Calculated properties

[HSE06 on r2SCAN geometries] amorphous gallium zinc oxide with an atomic Ga:Zn ratio of 1:1, O atom (bonded to 3 Zn; 2.51 Å from the defect) at an O vacancy with one H 2.2 Å away (charge -1; as H on metal; the missing O was bonded to 1 Ga and 3 Zn; the metals nearest to the vacant site are Ga at 1.5 Å, Zn at 1.7 Å, Zn at 1.8 Å, Zn at 2.0 Å and Ga at 3.3 Å) (remark: such values missed their lab check; a learned potential made the glass; metals trap two of the electrons): ¹⁷O C_Q = 4.24 MHz
[HSE06 on r2SCAN geometries] amorphous 2:3:1 indium-gallium-zinc oxide, O atom (bonded to 3 Ga and 1 Zn; to 2 Ga and 1 Zn without the defect; 2.94 Å from the defect) at an O vacancy with one H 2.5 Å away (charge -1; as H on metal; the missing O was bonded to 2 Ga and 1 Zn; the metals nearest to the vacant site are Ga at 1.4 Å, Zn at 1.6 Å, Ga at 2.9 Å, Ga at 3.4 Å and Zn at 3.4 Å) (remark: such values missed their lab check; a learned potential made the glass; metals trap two of the electrons, and in HSE06 such forms are almost never as stable as charge +1): ¹⁷O C_Q = 2.14 MHz
[DD-PBE0 on HSE06 geometries] wurtzite GaN, Be_Ga–In_Ga complex, charge 0, spin 1/2, about C1 symmetry, nucleus: Ga with 4 N at 1.91 to 1.94 Å, 1.94 Å from the atom with the most spin (remark: the isotropic part lacks core polarization): Fermi contact term for ⁶⁹Ga = -91.2 MHz, Ga-69 dipolar hyperfine constant A_dip (A∥ = A_iso + 2A_dip) = -0.87 MHz
[RPBE on r2SCAN geometries] initially bare Al(110), then modified (added O: 6.7 per nm²), recoil ejection of O from the surface, kick along the outward normal to the O atom, which has 2 O-Al bonds to the surface and is outermost, 0.90 nm² cell at 0 K (remark: the same calculation in r2SCAN missed its lab check on differences between elements' cohesive energies): frozen-geometry removal energy E_rem of neutral O = 8.14 eV
[HSE06 ΔSCF on r2SCAN+rVV10 geometries] clean InP(110) slab, N atom (bonded to 2 C and Si, and to In of the surface) of intact adsorbed SiMe3(NMe2), surface coverage 0.68 nm⁻² (remark: its lab check passed, but had no case like this): N 1s BE (vs. E_vac of the adsorbate-free surface, one-point calibration to experiment) = 404.21 eV
[ωB97X-D3(BJ)] vapor-phase protonolysis of Ti(CH3CH(CH3)O)4 with HCl, yielding Ti(CH3CH(CH3)O)3Cl + CH3CH(CH3)OH: distance between the Ti and O atoms of the reacting bond in the first reactant = 1.80 Å, first-reactant Mayer bond order for the Ti–O bond that undergoes reaction = 0.97, Hirshfeld partial charge on the Ti atom of the first reactant = 0.60 e, H–Cl bond length (reacting bond, second reactant) = 1.28 Å, Mayer bond order of the second reactant's reacting hydrogen–chlorine bond = 0.99
[RPBE//rev-vdW-DF2] reaction Ru(CH3)Cp(CO)2* → Ru(cyclo[CCHCHCHCH])(CH3)(CO)2* + H* on Ru(0001) precovered with 7.5 CO per nm², surface cell area 1.59 nm²: transition-state energy referenced to the vapour-phase reactant = 2.31 eV, ΔETS relative to the clean surface (gas-phase reference for both) = 2.36 eV
[LAK + Landauer transport] substitutional Ta on Ni sites at the Σ3 (111)[1-10] STGB in CsCl-structured NiAl, areal solute density 3.52 atoms/nm² (remark: the same calculation in r2SCAN missed its lab check on pure metals' clean boundaries; the solute changed the boundary's structure; may not be converged): impurity-induced excess boundary resistance (resistance × area) = 0.91 fΩ m², RA product = 1.63 fΩ m², electron reflection coefficient R (mean) = 63.7 %, area-normalized Landauer conductance = 0.3913 ×10¹⁵ S/m²
[PBEsol on HSE06 geometries] monoclinic ZrO2 in #14, Y_Zr–H_i complex, charge -1, spin 1/2, about C1 symmetry, nucleus: Zr with 7 O at 2.14 to 2.26 Å and 1 H at 2.35 Å, with the most spin (remark: this charge is never the stable one): Voronoi spin population of the atom = 0.269 electrons
[PBEsol on HSE06 geometries] SiO2 on unstrained Si0.25Ge0.75(001), Ge dangling bond (backed by two Si and one Ge) (charge -1; 0.9 Å into the Si0.25Ge0.75 from the interface; nearest its centre are Ge at 0.0 Å, Si at 2.4 Å and Si at 2.5 Å) in a stack (remark: atoms' shifts narrowly missed their lab check; one small model of the interface; the alloy is an ordered stand-in): initial-state O 1s BE with the defect minus that without it, for one atom 3.3 Å from the defect center = -0.23 eV, initial-state O 1s BE with the defect minus that without it, for one atom 3.4 Å from the defect center = -0.27 eV, initial-state Si 2p BE with the defect minus that without it, for one atom 3.6 Å from the defect center = -0.33 eV, initial-state Si 2p BE with the defect minus that without it, for one atom 3.8 Å from the defect center = -0.32 eV, defect-induced initial-state Ge 2p binding-energy shift averaged over 2 atoms 3.9 Å from the defect center = -0.33 eV, initial-state Si 2p BE with the defect minus that without it, for one atom 3.9 Å from the defect center = -0.22 eV
[RPBE] unsaturated As bond with As, Ga and In back-bonds, one each, near the interface of Al2O3 on As-terminated In0.5Ga0.5As(001), 1.4 Å into the In0.5Ga0.5As from interface 2, the lower As-terminated (001) face of In0.5Ga0.5As against Al2O3, total charge 0, reaction: among the atoms of As-H + HF, a step that breaks As-H, As-H and Al-F and forms As-F and H-H (remark: one path at one site in one model; the end is hardly a minimum; not checked against measurements): reaction energy = 1.79 eV
[r2SCAN+rVV10] β-Si3N4(0001) covered with NH2 (6.0 nm⁻²) and NH (6.0 nm⁻²), band of the antisymmetric N-H stretch of NH2 bonded to Si (one mode per cell) at the reacting site after the step N-H* + HfCl4 → N-HfCl3* + HCl, cell area 1.5 nm² (remark: the product may have lower forms): average length of the bonds undergoing the stretching vibration = 1.008 Å, interatomic force constant along the bond axis, from the Cartesian Hessian = 43.1 eV/Å²
[DFT-r2SCAN] O2 Si1 in #92, α-cristobalite, shear on (010) along [100], other stresses relaxed (remark: past the peak, where the crystal may have given way; past the first instability in r2SCAN): volumetric strain at a shear strain of 56.9% = -17.7 %
[r2SCAN on r2SCAN+rVV10 geometries] clean Mo(110) surface, surface Mo atom (bonded to H and 10 Mo, and to Si of the adsorbate; level with the adsorbate-free surface's top heavy atom; one of 2 alike) beside intact adsorbed SiH2(NMe2)2, surface coverage 0.89 nm⁻²: Mo Bader charge (ground state) = 0.12 e, atoms-in-molecules (AIM) charge on Mo with the core vacancy present and its charge counted = -0.36 e
[DFT-r2SCAN] amorphous 1:4:1 indium-gallium-zinc oxide, Ga atom (bonded to 4 O; 3.71 Å from the defect) at an O vacancy holding one H (charge +1; as H on metal; the missing O was bonded to 1 In, 2 Ga and 1 Zn; nearest metals Ga at 1.8 Å, In at 2.3 Å, Ga at 2.8 Å, Zn at 2.9 Å and Zn at 3.2 Å) (remark: not checked against measurements; a learned potential made the glass; without the cell's charged background, about 0.2 eV higher per unit of positive charge; with the core hole its sign may differ): initial-state ΔBE(Ga 1s) vs. the Ga mean in the defect-free film = 0.40 eV, initial-state chemical shift of the Ga 1s XPS binding energy from the same atom's defect-free value = 0.18 eV
[CCSD(T)//ωB97X-D3(BJ)] gas-phase dissociative ionization e⁻ + triaz → (CH3)2CHNN⁺ (as loosely held pieces) + NiPr + 2 e⁻, parent molecule: the neutral radical of the 1,3-diisopropyltriazenido ligand (remark: not checked against measurements): reaction threshold energy from thermochemistry at 0 K = 8.11 eV